DFT results

r2SCAN + spin-orbit coupling gives LaAuSn (space group P63mc) (r2SCAN structure) (remark: its Fermi surface is small, so slight doping could change this greatly) a ⟨v<sub>F</sub>⟩ of 3.71 ×10⁵ m/s.

DFT-PBEsol predicts that LuRhGe (lutetium rhodium germanide) (space group Pnma) (at the r2SCAN equilibrium geometry, lattice constants ordered b < a < c) has a ⟨v<sub>F</sub>⟩ of 4.16 ×10⁵ m/s.

DFT-r2SCAN gives LaRh<sub>2</sub>Si<sub>2</sub> (lanthanum rhodium silicide) (space group I4/mmm) (r2SCAN-relaxed structure) a ⟨v<sub>F</sub>⟩ of 5.39 ×10⁵ m/s.

r2SCAN + spin-orbit coupling gives Rh<sub>2</sub>Ge (rhodium germanide) (space group Pnma) (at the r2SCAN equilibrium geometry, lattice constants ordered b < a < c) a ⟨v<sub>F</sub>⟩ of 2.47 ×10⁵ m/s.